Simulation summary

beta-dipotassium carbonate, +1.5% uniaxial strain along [010] by PBE+D3 -> conduction-band effective mass 0.60 m₀
ScInAlGaO6 (space group R3), -0.75% biaxial strain in the (0001) plane by vdW-DF -> conduction-band effective mass 0.36 m₀
B12GeC2 (space group No. 8), +2.4% uniaxial strain along [001] by GLLB-SC (remark: doubtful) -> conduction-band effective mass 0.40 m₀
PbHg4S5 (space group No. 44), +1% biaxial strain in the (100) plane by LDA -> conduction-band effective mass 0.39 m₀
CuAu-ordered Al0.5Ga0.5N by LDA -> conduction-band effective mass 0.28 m₀
MgGeO3 (magnesium metagermanate) (space group No. 12) by PBEsol -> conduction-band effective mass 0.31 m₀
Hg3S2Se (space group No. 5) by PBE+D3(BJ) -> conduction-band effective mass 0.73 m₀
BrF3 (bromine trifluoride) (space group No. 36) by vdW-DF-C09 (remark: doubtful: it relaxed to a cell whose proportions differ from the given one's by over 8%) -> conduction-band effective mass 1.45 m₀
TaVNb2O10 (space group No. 8), at 5 GPa by r2SCAN (remark: doubtful: the cells may differ in a second way, such as a distortion that only some of them made, so their differences needn't come from the stated change) -> conduction-band effective mass 0.99 m₀
W3MoO12 (space group I4mm) by r2SCAN (remark: doubtful) -> conduction-band effective mass 0.27 m₀
SrTiO3 (STO) (space group No. 99), +1.6% biaxial strain in the (001) plane, other dimensions held by PBE -> conduction-band effective mass 0.59 m₀; vs experiment: SrTiO3 (phase not stated): electron mass 5 m_e (1.4e+20 carriers per cm³, 0.3 to 4 K, density-of-states, all ellipsoids, n-type, electronic heat capacity)
ordered Sn0.75Si0.25O2 (space group No. 12), +1% biaxial strain in the (001) plane by PBEsol -> conduction-band effective mass 0.21 m₀
ordered AlP0.75As0.25 (space group No. 8) by PBE+D3 (remark: doubtful) -> conduction-band effective mass 0.33 m₀
Sc5InN6 (space group P2/m), -2% uniaxial strain along [010] by PBE -> conduction-band effective mass 0.27 m₀
Rb2Te (rubidium telluride) (space group No. 194), at 1.5 GPa by LDA -> conduction-band effective mass 0.22 m₀
beta-quartz germania (space group No. 180) by r2SCAN -> conduction-band effective mass 0.39 m₀
MgP2SnS6, sheet, -0.8% biaxial strain in its plane by PBEsol -> conduction-band effective mass 0.68 m₀
tetragonal PbTiO3 (space group P4mm), -1.6% biaxial strain in the (110) plane by mBJ (remark: doubtful) -> conduction-band effective mass 1.01 m₀
Y2InN3 (space group No. 139) by RPBE (remark: doubtful) -> conduction-band effective mass 0.29 m₀
Sc3GaAlN5 (space group No. 8), on the lattice of In3GaAlN5 by PBEsol -> conduction-band effective mass 0.40 m₀
In3GaSe3S, two-dimensional crystal, +1.5% biaxial strain in its plane by PBEsol -> conduction-band effective mass 0.18 m₀
KCuH2O2 (space group C2), at 2.5 GPa by r2SCAN -> conduction-band effective mass 0.80 m₀
Mg2PbZn3Te6 (space group No. 156) by PBEsol -> conduction-band effective mass 0.78 m₀
InAl2N3 (space group No. 36) by PBEsol -> conduction-band effective mass 0.25 m₀
W3MoSe7Te (space group No. 8), +2.25% shear strain between [001] and [010] by GFN1-xTB (tight binding) (remark: doubtful) -> conduction-band effective mass 0.67 m₀
GaAl3B2P6 (space group No. 8), -4.5% biaxial strain in the (100) plane, other dimensions held by PBE -> conduction-band effective mass 0.32 m₀
HfZrGe2O8 (space group No. 82), -3% biaxial strain in the (001) plane by PBE -> conduction-band effective mass 0.86 m₀
AlB5N6 (space group No. 189), +3% uniaxial strain along [1-100] by rev-vdW-DF2 (remark: doubtful) -> conduction-band effective mass 1.02 m₀
MoO3 (molybdenum(VI) oxide), two-dimensional crystal by LDA -> conduction-band effective mass 0.52 m₀
KBiHf2O6 (space group No. 38) by PBE -> conduction-band effective mass 1.09 m₀
LiCaInF6 (space group P-31c) by LDA -> conduction-band effective mass 0.65 m₀
TaVO5 (space group No. 63), on the lattice of TaNbO5 by r2SCAN (remark: doubtful) -> conduction-band effective mass 0.94 m₀